First-principles data

formula; space group; system; method; remark; result; lab value
C15 Mo2Zr; -; -; DFT-r2SCAN; -; adsorption energy of NH3 by r2SCAN -1.28 eV; -
V4Pt2C3; P-3m1; -; DFT-r2SCAN; -; bulk modulus 272 GPa; -
Zn5Ni24CrO30; C2/m; -; r²SCAN+U; -; formation energy -1.30 eV/atom; -
tetragonal As2O5; -; -; DFT-HSE06; -; "calculated least direct gap 3.73 eV; calculated band gap with spin-orbit coupling 3.73 eV; density 4.45 g/cm³; energy above competing phases -130 meV/atom"; As2O5 (phase not stated): density 4.32 g/cm³ (amorphous powder)
Mg3Ag2Li3Na4Te8; P1; -; DFT-r2SCAN; -; bulk modulus 26 GPa; -
Ni17La7; C2; -; DFT-r2SCAN; -; volume 15.9 Å³/atom; -
RbAs3O6; P-1; -; HSEsol; -; volume 17.4 Å³/atom; -
CaSrF4; P4/mmm; -; DFT-r2SCAN; -; volume 14.8 Å³/atom; -
Tl2ZnSiS4; I-4; -; r²SCAN+rVV10; -; formation energy -0.70 eV/atom; -
NaTa7Nb2C9; P4/mmm; -; DFT-r2SCAN; -; "density 11.47 g/cm³; energy above competing phases 60 meV/atom; states at Fermi level 0.29 per eV per atom"; -
TiInS2; R-3m; -; DFT-r2SCAN; -; formation energy -1.19 eV/atom; -
LiCaLaWO6; P21; (11-1) surface; DFT-r2SCAN; -; surface energy 0.93 J/m2; -
Bi2Ti2CsO; P4/mmm; -; r²SCAN+rVV10; the magnetic order is undecided; "largest atomic moment 0.29 μB; magnetisation 0.00 T; size of the spin polarisation at Fermi level 0.00 %; lead of parallel spins over the best other order -1 meV per magnetic atom"; -
AlPd2Si; P2_1; -; DFT-r2SCAN; -; "density 7.90 g/cm³; energy above competing phases 57 meV/atom; cohesive energy 4.78 eV/atom; states at Fermi level 0.33 per eV per atom"; -
Cd4HgPd4Rh; R3m; -; HSE06+D3; -; formation energy -0.48 eV/atom; -
Ga2BiS4(100) surface; P4/nnc; -; DFT-r2SCAN; -; surface energy 0.27 J/m2; -
W7MnSr23NaN32; Cm; -; r²SCANh; -; net magnetic moment 0.00 μB/atom; -
B2O3-II; -; -; G₀W₀@r²SCAN; -; "least direct gap by G0W0 from r2SCAN 12.36 eV; excess of the least direct gap over the band gap by G0W0 from r2SCAN 0.27 eV"; -
NiSb2O4; P4_2/mbc; -; r²SCAN+U; -; net magnetic moment 0.00 μB/atom; -
CoAgTe4; P2_1/c; -; r²SCAN+rVV10; -; calculated band gap 0.00 eV; -
Zr2Sc2BaC3; P2_1/m; -; DFT-PBEsol; -; net magnetic moment 0.00 μB/atom; -
Ni20Mg3B6(110) surface; Fm-3m; NSP calculation; DFT-r2SCAN; -; surface energy 2.39 J/m2; -
Li2NiTeO6; Pnn2; -; r²SCAN+rVV10; -; formation energy -1.51 eV/atom; -
ternary skutterudite Ge3Ir2S3; -; -; DFT-r2SCAN; -; formation energy -0.59 eV/atom; -